| Crystal | Case | Functional | Remark | Thermodynamic threshold energy at 0 K [eV] |
|---|---|---|---|---|
| the gas-phase dissociative electron attachment e⁻ + CCl2BrI → CCl2Br + I⁻ | - | ωB97M-V//ωB97X-D3(BJ) | not checked against measurements | -1.35 |
| gas-phase dissociative ionization e⁻ + AlH(OtBu) → AlH + OtBu⁺ (rearranged) + 2 e⁻ | - | CCSD(T)//ωB97X-D3(BJ) | not checked against measurements | 9.46 |
| the gas-phase dissociative ionization e⁻ + MgI → Mg + I⁺ + 2 e⁻ | - | ωB97M-V//ωB97X-D3(BJ) | not checked against measurements | 12.00 |
| the gas-phase dissociative electron attachment e⁻ + SbH2(SiH3) → SbH2⁻ + SiH3 | - | B2GP-PLYP-D3(BJ)//ωB97X-D3(BJ) | not checked against measurements | 1.20 |
| dissociative electron capture by gaseous MoH₂F to give MoHF + H⁻ | - | B2GP-PLYP-D3(BJ)//ωB97X-D3(BJ) | not checked against measurements | 2.00 |
| the gas-phase ion-pair formation e⁻ + Te(SiH3)Cl → Te(SiH3)⁺ + Cl⁻ + e⁻ | - | PBE0-D3(BJ)//ωB97X-D3(BJ) | not checked against measurements | 7.53 |
| dissociative electron ionisation of an isolated InF(OH)₂ molecule giving neutral In(OH)₂, F⁺ and 2 outgoing electrons | - | PBE0-D3(BJ)//ωB97X-D3(BJ) | not checked against measurements | 21.84 |
| dissociative electron ionisation of an isolated BCl₂(OH₂) molecule into BCl(OH₂)⁺, atomic chlorine and 2 outgoing electrons | - | B2GP-PLYP-D3(BJ)//ωB97X-D3(BJ) | not checked against measurements | 10.90 |
| dissociative electron ionisation of an isolated AsS₂ molecule giving neutral AsS, S⁺ and 2 outgoing electrons | - | CCSD(T)//ωB97X-D3(BJ) | not checked against measurements | 12.77 |
| the gas-phase dissociative electron attachment e⁻ + Ni(O)H → NiH + O⁻ | - | r2SCAN-D4//ωB97X-D3(BJ) | not checked against measurements; a ground state's spin is unsure | 2.05 |
| dissociative electron ionisation of isolated CF₃CHFCHF₂ (products: CF₃CHF, CHF₂⁺, 2 e⁻) | parent molecule: 1,1,1,2,3,3-hexafluoropropane | PBE0-D3(BJ)//ωB97X-D3(BJ) | - | 12.46 |
| gas-phase dissociative electron attachment e⁻ + TiEt → Ti⁻ + C2H5 | - | PBE0-D3(BJ)//ωB97X-D3(BJ) | not checked against measurements | 1.81 |
| gas-phase dissociative electron attachment e⁻ + ZrCl3(acac) → ZrCl3⁻ + acac | acac: acetylacetonato | r2SCAN-D4//ωB97X-D3(BJ) | not checked against measurements; a ground state's spin is unsure | 3.82 |
| dissociative (e,2e) reaction of gas-phase AcOH leading to atomic H and rearranged CH₂C(O)OH⁺ | parent molecule: acetic acid | ωB97M-V//ωB97X-D3(BJ) | - | 12.33 |
| gas-phase dissociative ionization e⁻ + SiEtF3 → SiF3⁺ + C2H5 + 2 e⁻ | - | B2GP-PLYP-D3(BJ)//ωB97X-D3(BJ) | not checked against measurements | 13.20 |
| gas-phase dissociative ionization e⁻ + MgCpH → MgH⁺ + Cp + 2 e⁻ | - | r2SCAN-D4//ωB97X-D3(BJ) | not checked against measurements | 10.59 |
| gas-phase dissociative ionization e⁻ + InMe(NHMe) → In(NHMe)⁺ + CH3 + 2 e⁻ | - | ωB97M-V//ωB97X-D3(BJ) | not checked against measurements | 8.10 |
| gas-phase ion-pair formation e⁻ + Mo(acac)2 → Mo(acac)⁺ + acac⁻ + e⁻ | acac: acetylacetonato | r2SCAN-D4//ωB97X-D3(BJ) | not checked against measurements | 8.07 |
| gas-phase dissociative electron attachment e⁻ + GaMe3(NCMe) → GaMe2(NCMe)⁻ (as loosely held pieces) + CH3 | NCMe: acetonitrile | B2GP-PLYP-D3(BJ)//ωB97X-D3(BJ) | not checked against measurements | 2.29 |
| dissociative electron capture by gaseous NbOF₃ to give NbOF₂ + F⁻ | - | B2GP-PLYP-D3(BJ)//ωB97X-D3(BJ) | not checked against measurements | 2.86 |
| the gas-phase dissociative electron attachment e⁻ + RhMe(CO) → Rh(CO) + CH3⁻ | - | ωB97M-V//ωB97X-D3(BJ) | not checked against measurements | 2.07 |
| gas-phase DEA channel VO(OH)₂ + e⁻ → VO(OH) + OH⁻ | - | ωB97M-V//ωB97X-D3(BJ) | not checked against measurements; unsure, as CCSD(T) disagrees | 2.86 |
| dissociative electron capture by gaseous TiCl₂(OH)₂ to give TiCl(OH)₂ + Cl⁻ | - | CCSD(T)//ωB97X-D3(BJ) | not checked against measurements; some of this molecule's thresholds have a large triples correction | 0.56 |
| gas-phase ion-pair formation e⁻ + In(C5Me5)Me → InMe⁺ + C5Me5⁻ + e⁻ | - | B2GP-PLYP-D3(BJ)//ωB97X-D3(BJ) | not checked against measurements | 7.12 |
| dissociative electron ionisation of an isolated GeFBr molecule giving neutral GeBr, F⁺ and 2 outgoing electrons | - | CCSD(T)//ωB97X-D3(BJ) | not checked against measurements | 22.70 |
| dissociative electron attachment to gas-phase ZnH(NH₂) producing ZnH⁻ and NH₂ | - | B2GP-PLYP-D3(BJ)//ωB97X-D3(BJ) | not checked against measurements | 2.88 |
| dissociative electron ionisation of isolated H₃PO₄ (products: PO(OH)₂, OH⁺, 2 e⁻) | parent molecule: phosphoric acid | CCSD(T)//ωB97X-D3(BJ) | not checked against measurements | 18.13 |
| gas-phase ion-pair formation e⁻ + Al(iPr)Cl → Al(iPr)⁺ + Cl⁻ + e⁻ | - | ωB97M-V//ωB97X-D3(BJ) | not checked against measurements | 7.16 |
| dissociative electron ionisation of isolated Bi(SH)₂ (products: Bi(SH), SH⁺, 2 e⁻) | - | ωB97M-V//ωB97X-D3(BJ) | not checked against measurements | 12.38 |
| the gas-phase dissociative electron attachment e⁻ + SOF → SF + O⁻ | - | B2GP-PLYP-D3(BJ)//ωB97X-D3(BJ) | not checked against measurements | 3.91 |
| the gas-phase dissociative electron attachment e⁻ + TaHCl3 → TaHCl2 + Cl⁻ | - | r2SCAN-D4//ωB97X-D3(BJ) | not checked against measurements | 1.10 |
| the gas-phase dissociative electron attachment e⁻ + WH2Cl2 → WH2Cl + Cl⁻ | - | CCSD(T)//ωB97X-D3(BJ) | not checked against measurements | 0.88 |